Simulation summary

[PBEsol] CaIrO3-type Fe2O3, -2.4% biaxial strain parallel to (001), zero out-of-plane strain: magnetic moment = 1.18 μB/atom [observed: unstrained Fe2O3 (γ (maghemite)): saturation moment per atom 0.478 μB]
[vdW-DF-cx] Ga2CoFeRe2Mo2 (P-4m2, #115): magnetic moment = 0.07 μB/atom
[N12] Fe4CoNi2 (Fmm2): magnetic moment = 1.79 μB/atom
[rev-vdW-DF2+SOC] FeMnS2 (P-4m2, #115), -1% (001) biaxial strain (remark: not the ground state; doubtful: the run may have ended in a false, metastable or unconverged electronic or spin state): magnetic moment = 0.21 μB/atom
[PBEsol] Al3CuCo3 (R3m, #160), uniaxial [0001] strain of +1.5% (remark: doubtful): magnetic moment = 0.35 μB/atom
[HSE06] Mn2NbO6 (C2/m, #12): magnetic moment = 0.78 μB/atom
[N12] RuCa2LiO6 (I4/m, #87): magnetic moment = 0.08 μB/atom
[r2SCAN+D3(BJ)] AgP2VS6 (P2/c, #13): magnetic moment = 0.20 μB/atom
[r2SCAN] CoScF6 (R-3, #148), cell parameters taken from TlCoF6: magnetic moment = 0.50 μB/atom
[HSE06] Ag2Mn3Ir (Pm, #6): magnetic moment = 0.72 μB/atom
[HISS] alpha-O (C2/m, #12), under 3 GPa pressure: magnetic moment = 1.00 μB/atom
[r2SCAN] NiPt2Co2 (Imm2, #44), -0.75% (001) biaxial strain: magnetic moment = 1.06 μB/atom
[PBEsol] MnMoAs (P4/nmm, #129), uniaxial [100] strain of +1.5%: magnetic moment = 0.00 μB/atom
[PBEsol+SOC] Au3V (Pm-3m, #221), all spins aligned parallel: magnetic moment = 0.84 μB/atom
[PBEsol] Co2FeB (Pnma, #62), +0.5% (100) biaxial strain: magnetic moment = 1.11 μB/atom
[LDA] IrMn2O4 (Cmmm, #65): magnetic moment = 1.25 μB/atom